According to PBEsol ΔSCF on r²SCAN+rVV10 geometries, a surface Zr atom (bonded to 6 O, and to Cl of the adsorbate; 1.5 Å below the adsorbate-free surface's top heavy atom; one of 2 alike) beside intact adsorbed TiCl4 on hydroxylated (-111) surface of monoclinic ZrO2 with 4.5 bridging OH groups per nm² (adsorption density 0.75 nm⁻²) (remark: its lab check passed, but had no case like this; its calibration, in a metal, may not carry over; a bond of the surface opens; less sure for a transition metal in a compound) has an EB(Zr 3d5/2) (adsorbate-free surface E_vac = 0, calibrated to one experimental line) of 185.92 eV.